The band of the bend of SiH bonded to Ge and two Si (2 modes per cell) at the reacting site after the step Br* + H* → HBr(g) (at two bonded surface atoms (Ge-Br and Ge-H)) on Si(110) covered with hydrogen except at the reacting site (in-plane cell area of 1.3 nm²) was studied in PBEsol (remark: not checked against measurements; the product may have lower forms; rough, from few k-points), where its in-plane IR intensity per cell (x + y) equals 450 km/mol.
Within r²SCAN+rVV10, the band of the antisymmetric C-H stretch of CH3 bonded to Al and Ru (one mode per cell) at the reacting site after the step AlMe3 → AlMe2* + Me* on O/Ru(0001) at θ = 1/4 ML, hcp hollow sites, (2×2) (in-plane cell area of 1.0 nm²) (remark: not checked against measurements; the product may have lower forms) is found to have an IR intensity per cell with the field normal to the surface of 0.0 km/mol.
Within rev-vdW-DF2, the band of the skeletal bend at N bonded to two C and Si (mixed with the torsion of CH3 bonded to C; skeletal bend at CH2 bonded to C and N; the 3rd highest in wavenumber of 3 such; one mode per cell) at the reacting site before the step O-SiH2(NEt2)* + H2O → O-SiH2(OH)* + HNEt2 (earlier: SiH2(NEt2)2 binds at O-H and loses NEt2 as HNEt2) on amorphous InGaZnO4 surface with 6.9 OH groups per nm² (in-plane cell area of 1.2 nm²) (remark: not checked against measurements; one small patch, and a learned potential made the glass) is found to have an IR intensity per cell with the field normal to the surface of 0.6 km/mol.
Within r²SCAN+rVV10, the band of the skeletal bend at C bonded to three C and Pt (mixed with the rock of CH2 bonded to C and Ir; the 3rd highest in wavenumber of 3 such; one mode per cell) at the reacting site after the step Pt(MeCp)Me3 → C9H15Pt* + H* (Pt(MeCp)Me3 dissociates at a C-H bond of the ring's methyl) on Ir(111) (clean) (in-plane cell area of 1.0 nm²) (remark: not checked against measurements; the product may have lower forms) is found to have an IR intensity per cell with the field normal to the surface of 0.0 km/mol.
The band of the O-H stretch of hydrogen-bonded OH bonded to Si (one mode per cell) at the reacting site after the step O-H* + SiMe3Cl → O-SiMe2Cl* + CH4 on amorphous SiO2 surface with 4.1 OH groups per nm² (in-plane cell area of 1.5 nm²) was studied in PBEsol (remark: not checked against measurements; one small patch, and a learned potential made the glass; the product may have lower forms), where its IR intensity per cell with the field normal to the surface equals 76 km/mol.
Within r²SCAN+rVV10, the band of the in-plane vibration of H bonded to three Mo (the lower in wavenumber of 2 such; one mode per cell) at the reacting site before the step C5H5* + H* → CpH (earlier: CpH dissociates at a bond to H) on bare Mo(110) (1.1 nm² cell) (remark: not checked against measurements) is found to have an IR intensity per cell with the field normal to the surface of 0.1 km/mol.
The band of the rock of CH3 bonded to C (mixed with the rock of CH2 bonded to two C; twist of CH2 bonded to two C; one mode per cell) at the reacting site after the step O-H* + Ru(EtCp)(dmpd) → O-Ru(EtCp)* + Hdmpd (dmpd = 2,4-dimethylpentadienyl) on hydroxylated monoclinic HfO2(-111) with terminal and bridging OH densities of 2.3 and 2.3 nm⁻² respectively (in-plane cell area of 1.3 nm²) was studied in rev-vdW-DF2 (remark: not checked against measurements; the product may have lower forms), where its IR intensity per cell with the field normal to the surface equals 0.0 km/mol.
The band of the umbrella of CH3 bonded to C (one mode per cell) at the reacting site after the step N-H* + Ru(EtCp)(dmpd) → N-Ru(EtCp)* + Hdmpd (dmpd = 2,4-dimethylpentadienyl) on β-Si3N4(0001) with 6.0 NH2 and 6.0 NH per nm² (1.5 nm² cell) was studied in PBEsol (remark: not checked against measurements; the product may have lower forms; rough, from few k-points), where its in-plane IR intensity per cell (x + y) equals 16 km/mol.